Calculated properties

At the r²SCAN+rVV10 level, Bi4Te5 (C2/m) shows a density of 7.76 g/cm3, an energy relative to competing phases of 3 meV atom⁻¹ and an E_coh per atom of 2.77 eV atom⁻¹.

According to DFT-r2SCAN, RhSCl (P3m1, No. 156) has a density of 4.62 g/cm3, an energy relative to competing phases of 5 meV atom⁻¹ and an E_coh per atom of 4.00 eV atom⁻¹.

According to r²SCAN+U, Cu3CdO4 (Pm-3n, No. 223) has a density of 7.13 g/cm3 and an energy relative to competing phases of 58 meV atom⁻¹.

At the r²SCAN+rVV10 level, CsInO2 (I-42d) shows a density of 5.66 g/cm3, an energy relative to competing phases of 14 meV atom⁻¹ and an E_coh per atom of 4.01 eV atom⁻¹.

At the DFT-r2SCAN level, Ga2TiO2 (P2_1, No. 4) shows a density of 4.88 g/cm3, an energy relative to competing phases of 202 meV atom⁻¹, an E_coh per atom of 5.00 eV atom⁻¹ and an electronic density of states at the Fermi level N(EF) of 0.12 per eV per atom.

According to r²SCAN+rVV10, Y2Pt2Te5 (R-3m) has a density of 7.74 g/cm3, an energy relative to competing phases of 128 meV atom⁻¹, an E_coh per atom of 4.70 eV atom⁻¹ and an electronic density of states at the Fermi level N(EF) of 0.40 per eV per atom.

According to DFT-PBEsol, ZrNb2N2 (P6_3/mmc, No. 194) has a density of 7.96 g/cm3, an energy relative to competing phases of 129 meV atom⁻¹ and an electronic density of states at the Fermi level N(EF) of 0.34 per eV per atom.

At the r²SCAN+U level, Cu2MnTiO6 (P1, No. 1) shows a density of 4.57 g/cm3 and an energy relative to competing phases of 87 meV atom⁻¹.

At the r²SCAN+rVV10 level, AgBiRuO4 (Pmna, No. 53) shows a density of 7.92 g/cm3, an energy relative to competing phases of 128 meV atom⁻¹ and an E_coh per atom of 4.36 eV atom⁻¹.

According to r²SCAN+rVV10, CrHfO5 (I212121) has a density of 4.91 g/cm3 and an E_coh per atom of 6.00 eV atom⁻¹.

According to r²SCAN+rVV10, MgAuInSe2 (P3m1, No. 156) has a density of 6.18 g/cm3, an energy relative to competing phases of 219 meV atom⁻¹ and an E_coh per atom of 3.38 eV atom⁻¹.

At the DFT-r2SCAN level, Mn3C (P6322) shows a density of 6.25 g/cm3, an energy relative to competing phases of 60 meV atom⁻¹, an E_coh per atom of 4.34 eV atom⁻¹ and an electronic density of states at the Fermi level N(EF) of 0.73 per eV per atom. As measured, Mn3C (Pnma) has a density of 7.53 g/cm³ (X-ray).